formula; symmetry; system; functional; remark; result
the reaction SiICH3* → CH3* + SiI* on Si-terminated TaSi2(10-12); -; -; r²SCAN+rVV10//rev-vdW-DF2; not checked against measurements; ΔrE for separately adsorbed species -0.56 eV
splitting of a free AsI3 molecule into neutral AsI2 and I fragments; -; -; r²SCAN-D4//ωB97X-D3(BJ); not checked against measurements; bond dissociation energy D_0 1.85 eV
gas-phase ligand-exchange reaction SiH(CH3)3 + BH3 → SiH2(CH3)2 + BH2CH3; -; -; transition-state theory with Eckart tunneling on PBE0-D3(BJ)//ωB97X-D3(BJ); not checked against measurements; "log10(k∞/cm³ molecule⁻¹ s⁻¹) at 100 °C -18.3; log10(k∞/cm³ molecule⁻¹ s⁻¹) at 200 °C -17.4; log10(k∞/cm³ molecule⁻¹ s⁻¹) at 300 °C -16.7; log10(k∞/cm³ molecule⁻¹ s⁻¹) at 400 °C -16.2"
CuCl2(001) facet; -; reaction Cu* + 2 Cl* + 2 CH3OH(g) → Cu vacancy + Cu(OCH3)2(g) + 2 HCl(g) at a top Cu atom (originally bonded to 4 Cl), in-plane supercell area: 1.67 nm2; rev-vdW-DF2//r²SCAN+rVV10; "r2SCAN+rVV10 missed its lab check on which materials etch; a lower magnetic state may exist; its electronic state is in doubt"; overall ΔE per removed atom 4.00 eV
SrTiO3 (perovskite, 8 f.u. cell, 1 Ba in place of Sr); -; stress-free R3m crystal, a ≤ b ≤ c along the pseudocubic cell edges; PBEsol on r²SCAN+rVV10 geometries; this method missed its lab check; "a-axis high-frequency permittivity ε∞ 6.24; ion-clamped dielectric constant along b 6.24; optical-frequency dielectric constant for E ∥ c 6.24"
H at the coincidence interface of Ir(111) with N-terminated WC-type TaN(0001); -; one solute atom per 1.02 nm², matched at 16:13 surface cells, rotated by 13.9°, TaN strained by 2.7% and 2.7%; GGA-PBEsol; "the same calculation in r2SCAN missed its lab check; an idealized interface, with no sites tried inside the TaN; the fracture surfaces are metastable"; free-surface minus interface segregation energy per solute atom (Rice-Wang, negative = embrittling), with the solute on the TaN fracture surface -0.93 eV
freestanding (100)-oriented film of rocksalt MgO (Fm-3m, 8 cation layers thick); -; 2×2 in-plane cell, uptake of 2 H2O per face per 35 Å²; r²SCAN+rVV10; not checked against measurements; "average Bader charge per cation in cation layer 1 from each surface, both sides averaged 1.68 e; average Bader charge per cation in cation layer 2 from each surface, both sides averaged 1.67 e; average Bader charge per cation in cation layer 3 from each surface, both sides averaged 1.67 e; average Bader charge per cation in cation layer 4 from each surface, both sides averaged 1.67 e"
gaseous MgMe2; -; name: dimethylmagnesium; PBE0-D3(BJ)//ωB97X-D3(BJ); "not checked against measurements; the ion is at best metastable"; "adiabatic EA 0.15 eV; anion vertical detachment energy 0.51 eV"
gaseous TiCpCl2⁻; -; triplet, anion of: dichloro(cyclopentadienyl)titanium; r²SCAN-D4//ωB97X-D3(BJ); the singlet is spin-contaminated, so the true gap is probably about twice this; singlet–triplet electronic energy gap (ES − ET) 0.27 eV
substitutional N at the O site in a-InGaZnO with In:Ga:Zn = 5:1:3; -; on O site, pre-defect bond distances 2.06 Å to Zn and 2.09/2.12/2.46 Å to In; HSE; "a learned potential made the glass; not checked against measurements, and a related check on crystals missed; a single hole may be bound too weakly; one site in one model"; "transition level ε(+1/0) measured down from the CBM 0.70 eV; transition level ε(0/-1) measured down from the CBM 0.38 eV; transition level ε(+1/0) measured from the VBM 1.34 eV; transition level ε(0/-1) measured from the VBM 1.66 eV"
P21/c Hf0.5Zr0.5O2 with 6.25% of the cations replaced by Ga, charge-balanced by O vacancies at 1.56% site concentration; -; in-plane cell vectors of the polar phase's (001) plane scaled by -1% biaxial strain, own orientation of lowest energy, one special quasi-random Hf15Zr15Ga2O63 cell; r²SCAN+rVV10; -; "ρ 7.951 g/cm3; effective polar phonon frequency 349 cm⁻¹"
amorphous oxide with a metal composition of In:Ga:Zn = 3:2:1; -; "Zn atom (neighbours O at 1.93, 1.99, 2.01 and 2.12 Å; H at 1.68 Å; nearest metal In at 3.06 Å; 1.68 Å from the defect) at interstitial H (charge 0; as H on metal; nearest metals Zn at 1.7 Å, Ga at 2.5 Å, In at 2.8 Å, Ga at 2.9 Å and In at 2.9 Å)"; r²SCAN; "a learned potential made the glass; the isotropic part lacks core polarization; this form is never the stable one in HSE06"; "isotropic part of the ⁶⁷Zn hyperfine interaction -65.6 MHz; ⁶⁷Zn hyperfine principal value (smallest in magnitude) -44.0 MHz; zinc-67 principal hyperfine parameter A of intermediate magnitude -64.5 MHz; ⁶⁷Zn hyperfine tensor eigenvalue of greatest magnitude -88.4 MHz"
wurtzite AlN with Zn on 16.7% of the cation sites and Ti on 16.7% of the cation sites; -; (0001) film at +3% biaxial strain, one quasi-random Al32Zn8Ti8N48 cell; HSE06 on r²SCAN+rVV10 geometries; this method missed its lab check; calculated bandgap energy (counting any defect levels) 2.51 eV
alpha-cristobalite SiO2 (101) surface, single silanol coverage 4.9 /nm²; -; "reaction O-Mo(NtBu)2(NMe2)* → O-Mo(NtBu)(NMe2)(NH)* + Me2C=CH2 (alkene elimination; following O-H* + Mo(NtBu)2(NMe2)2 → O-Mo(NtBu)2(NMe2)* + HNMe2; the grafted Mo is bonded to one O of the surface), 1.63 nm² simulation cell"; RPBE//r²SCAN+rVV10; not checked against measurements; "energy of reaction to the separated products 1.71 eV; energy change of reaction to the separated products at the most favorable site identified 0.39 eV; ΔE_rxn (adsorbed products, before desorption) 1.96 eV; product desorption energy -0.25 eV"
molybdenite (molybdenum disulphide); No. 194; Ru_i center; HSE; "a lower state may be missing; less sure for a partly filled d or f shell; a charge may not be stable; this method missed its lab check"; "transition level ε(-1/-2) measured from the VBM 1.28 eV; transition level ε(-1/-2) measured down from the CBM 0.17 eV"
gaseous GaMe3(OMe2); -; name: (dimethyl ether)trimethylgallium; B2GP-PLYP-D3(BJ)//ωB97X-D3(BJ); not checked against measurements; "vertical ionization potential 8.83 eV; adiabatic ionisation potential (AIP) 7.69 eV"
InGaZnO4 quenched into the amorphous state at 270 K ps⁻¹; -; O atom (bonded to 1 In and 2 Ga at 1.84 to 2.14 Å), quenched structure 7, no defects; HSE06 on r²SCAN geometries; "such values missed their lab check; a learned potential made the glass"; NQCC C_Q for ¹⁷O 5.91 MHz
third transition state in the aqueous cleavage of the Hf-O bond of Hf(OH)3-OTi(OH)3 (a cluster model of doped or mixed HfO2) by HF2⁻; -; "3 further explicit waters, etchant at 1 mol/L, a path on which the metal first binds the new group; at this point: 3 H transfers"; B3LYP-D4/C-PCM; -; "hafnium–oxygen separation along the bond to the leaving group 2.092 angstrom; imaginary frequency (absolute value) 693 cm⁻¹"
SiI2 on the Co/Si-terminated (100) surface of CoSi; -; -; rev-vdW-DF2; "this method missed its lab check on binding energies; some starts fell apart, so it may be short-lived"; "harmonic Gibbs free energy of adsorption at 10 Pa and 200 °C -2.22 eV; harmonic Gibbs free energy of adsorption at 10 Pa and 300 °C -1.95 eV; harmonic Gibbs free energy of adsorption at 10 Pa and 400 °C -1.68 eV"
amorphous oxide with a metal composition of In:Ga:Zn = 3:1:1; -; O atom (bonded to 2 In and 2 Ga at 2.01 to 2.19 Å), quenched structure 1, no defects; HSE06 on r²SCAN geometries; "such values missed their lab check; a learned potential made the glass"; NQCC C_Q for ¹⁷O -0.83 MHz
gas-phase dissociative electron attachment e⁻ + SiMe2(OSiMe3)2 → CH3Si(O)(CH3)OSi(CH3)3⁻ + SiMe3; -; parent molecule: octamethyltrisiloxane; r²SCAN-D4//ωB97X-D3(BJ); not checked against measurements; thermochemical reaction threshold ΔE(0 K) 2.45 eV
splitting of a free RuH2(PF3)2 molecule into neutral RuH(PF3)2 and H fragments; -; -; ωB97M-V//ωB97X-D3(BJ); not checked against measurements; bond dissociation energy D_0 3.00 eV
first intermediate in the aqueous cleavage of the Si-O bond of Si(OSiH3)2(NH2)-OSiH3 (a cluster model of silicon oxynitride) by HF2⁻; -; "3 further explicit waters, etchant at 1 mol/L, associative path; at this point: adduct"; B3LYP-D4/C-PCM; -; "silicon–oxygen separation along the bond to the leaving group 1.669 angstrom; new Si–F bond length 1.738 angstrom; ∠(new bond, bond to LG) 91 °"
an isolated pair of neutral Cr and Rh atoms; -; lowest electronic state found, the interaction energy over the bare nuclei's repulsion; scalar-relativistic r²SCAN; not checked against measurements; Coulomb screening function at an internuclear distance of 2 Å -0.000208
an isolated pair of neutral Na and Cs atoms; -; lowest electronic state found, spin-unrestricted; scalar-relativistic Hartree-Fock; unlike r2SCAN's; "net number of unpaired spins at a separation of 0.4 Å 4; net number of unpaired spins at a separation of 0.9 Å 2; net number of unpaired spins at a separation of 1 Å 2"
the reaction Ir(acac)(CO)* → Ir(CO)* + acac* on Al/Ir-terminated IrAl(110); -; acac: acetylacetonate; RPBE//rev-vdW-DF2; this method puts whole depositions too far uphill; ΔrE for separately adsorbed species -0.08 eV
intermediate in the gas-phase exchange of ligands between TiF4 and AlCl3 to give TiClF3 and AlCl2F; -; singlet, with both the reactant and the product bonds; ωB97M-V//ωB97X-D3(BJ); not checked against measurements; ΔH_298 with respect to the isolated reactants -79.5 kJ mol⁻¹
neutral Mg atom interacting with a neutral Zr atom in vacuum; -; lowest electronic state found, classical scattering, repulsive part of the potential, vs. center-of-mass energy; scalar-relativistic MP2; "not checked against measurements; less sure, as one determinant describes the pair poorly"; "momentum-transfer cross section at 100 eV 3.73 Å²; momentum-transfer cross section at 300 eV 2.04 Å²; momentum-transfer cross section at 1000 eV 0.992 Å²; momentum-transfer cross section at 3000 eV 0.462 Å²"
Ti(NMe2)4 adsorbed on a free monolayer of h-BN; -; molecularly adsorbed at 0.74 per nm²; HSE06-D3//r²SCAN+rVV10; not checked against measurements; binding energy to the surface (negative if bound) -0.68 eV
FE Hf0.5Zr0.5O2(111) (Pca2_1) between (111)-oriented iridium plates with no voltage across them; -; ferroelectric: ordered alloy, 8 cation layers, single domain, electrodes: FCC Ir strained to the ferroelectric, interfaces: abrupt, polarization reference: cubic fluorite; r²SCAN+rVV10; not checked against measurements; "zero-field surface-normal polarization of the local structure at mid-thickness (cubic fluorite taken as P = 0) 33.2 μC/cm2; mid-film electric displacement 33.6 μC/cm2; out-of-plane lattice strain in the center of the film relative to bulk under the same in-plane strain 0.0 %; mean out-of-plane polar cation–anion off-centring in the bulk material 0.17 angstrom"
Ga2O3 with an amorphous structure; -; "Ga atom (neighbours O at 1.92, 1.92, 1.97 and 1.99 Å; nearest metal Ga at 2.95 Å; 1.7 Å from the defect) with the most spin in its sphere at an O vacancy (charge +1; the missing O was bonded to 3 Ga; nearest metals Ga at 1.7 Å, Ga at 1.9 Å, Ga at 2.0 Å, Ga at 3.1 Å and Ga at 3.4 Å)"; LAK on r²SCAN geometries; "a learned potential made the glass; this form is never the stable one in HSE06"; "atomic s spin population ρs in the PAW sphere 0.102 electrons; α minus β p-electron population in the atom's PAW sphere 0.075 electrons; nd↑ − nd↓ in the atom's PAW sphere 0.010 electrons"
perovskite LaAlO3; -; (001) film at -3% biaxial strain, space group I4/mcm; r²SCAN+rVV10; not checked against measurements; "effective coordination number (ECoN) of Al 5.9; maximum displacement d_max of Al from its ideal site 0.00 angstrom; maximum displacement d_max of O from its ideal site 0.21 angstrom"